Calculated properties

r²SCAN+rVV10 run on Ba2Zn2Sb2O (#194) finished: rms displacement along one axis at 298 K (Ba) = 0.098 Å, rms displacement along one axis at 298 K (Zn) = 0.100 Å, rms displacement along one axis at 298 K (Sb) = 0.090 Å, rms displacement along one axis at 298 K (O) = 0.098 Å
r²SCAN+U run on Ba2NbVO6 (I4/mmm) finished: rms displacement along one axis at 298 K (Ba) = 0.076 Å, rms displacement along one axis at 298 K (Nb) = 0.055 Å, rms displacement along one axis at 298 K (V) = 0.058 Å, rms displacement along one axis at 298 K (O) = 0.077 Å
DFT (r2SCAN) run on ZnInAlS4 (#82) finished: rms displacement along one axis at 298 K (Zn) = 0.111 Å, rms displacement along one axis at 298 K (In) = 0.104 Å, rms displacement along one axis at 298 K (Al) = 0.100 Å, rms displacement along one axis at 298 K (S) = 0.104 Å
DFT (r2SCAN) run on ZrFe4Si2 (#58) finished: rms displacement along one axis at 298 K (Zr) = 0.073 Å, rms displacement along one axis at 298 K (Fe) = 0.067 Å, rms displacement along one axis at 298 K (Si) = 0.070 Å